r²SCAN run on Ta2AsP [Imm2] finished: D(E) averaged from about 0.4 eV below to about 0.4 eV above EF = 0.172 states/eV per atom
r2SCAN+D3(BJ) run on monoclinic Sn4Si4C5Ge3 [Pm], neutral vacancy on the Sn sublattice (site 1 of 4), cell size N_atoms = 32 finished: D(E) averaged from about 0.4 eV below to about 0.4 eV above EF = 0.172 states/eV per atom
r²SCAN run on ε-Ti2N [P42/mnm], neutral N vacancy, 24-atom cell finished: D(E) averaged from about 0.4 eV below to about 0.4 eV above EF = 0.558 states/eV per atom
GGA-PBE run on cubic ordered Ba0.75Sr0.25 [Fm-3m] finished: D(E) averaged from about 0.4 eV below to about 0.4 eV above EF = 1.514 states/eV per atom, Hill-averaged shear modulus GH = 5.53 GPa, isotropic Young's modulus in the Voigt–Reuss–Hill (VRH) scheme = 13.87 GPa, enthalpy of mixing ΔH_mix with respect to pure Im-3m strontium and Im-3m barium = 3.609 meV/atom, Hill-averaged Poisson ratio = 0.254
GFN1-xTB (tight binding) run on GeSi7 [R3], C substituting for Ge, 1 in 4 finished: D(E) averaged from about 0.4 eV below to about 0.4 eV above EF = 0.228 states/eV per atom
PBE+SOC run on tetragonal MoWTa [I4mm], substitutional Nb impurity at the W site, doped with 11.1% niobium finished: D(E) averaged from about 0.4 eV below to about 0.4 eV above EF = 0.494 states/eV per atom
GGA-PBEsol run on cubic SnLiSc [F-43m], neutral Sc antisite on the Sn site, cell size N_atoms = 24 finished: D(E) averaged from about 0.4 eV below to about 0.4 eV above EF = 0.590 states/eV per atom
r²SCAN run on trigonal ordered Sn0.125Ge0.75Si0.125 [P3m1] finished: D(E) averaged from about 0.4 eV below to about 0.4 eV above EF = 0.056 states/eV per atom